First-principles data

PBE run on monoclinic Cu1 Ga1 O8 W2 (P2, monoclinic), +1.5% biaxial strain parallel to (010) (remark: doubtful) finished: mean electron mass = 1.46 m_e
PBEsol run on tetragonal Pb3 Se2 Sn2 Te3 (I4mm, tetragonal) (remark: doubtful: the gap is so narrow that the bands may be inverted) finished: mean electron mass = 0.22 m_e
LDA run on 8H-ZnS (P63mc, hexagonal), +0.8% biaxial strain parallel to (0001) finished: mean electron mass = 0.16 m_e; vs observed: unstrained ZnS (hexagonal (C6v)): electron mass = 0.28 m_e (single crystal)
mBJ run on trigonal ordered Mg0.25Cd0.5Zn0.25S (P3m1, trigonal) finished: mean electron mass = 0.30 m_e
LDA run on tetragonal Nb1 O4 Sc1 (P-4m2, tetragonal), under 2 GPa pressure (remark: doubtful) finished: mean electron mass = 0.57 m_e
mBJ run on trigonal ordered In0.25Ga0.75N (P3m1, trigonal), uniaxial strain ε = -1% along [0001] finished: mean electron mass = 0.21 m_e
mBJ run on orthorhombic Ca1 O6 Pb1 Ti2 (Pmm2, orthorhombic) (remark: doubtful) finished: mean electron mass = 1.15 m_e
r2SCAN run on orthorhombic Bi1 O6 Sr2 Ta1 (Pmm2, orthorhombic), under 8 GPa pressure (remark: doubtful) finished: mean electron mass = 1.37 m_e
PBEsol run on trigonal Ag1 Br1 Cl1 Li1 (P3m1, trigonal) finished: mean electron mass = 0.34 m_e
rev-vdW-DF2 run on rhombohedral Ge1 Mg1 O6 Sn2 (R3, rhombohedral) (remark: doubtful) finished: mean electron mass = 1.37 m_e
PBEsol+D3 run on orthorhombic ordered GaP0.5As0.5 (Pmn21, orthorhombic), +2% biaxial strain parallel to (001) finished: mean electron mass = 0.06 m_e
PBEsol run on ordered Cd0.5Zn0.5Cl2, 2D sheet finished: mean electron mass = 0.45 m_e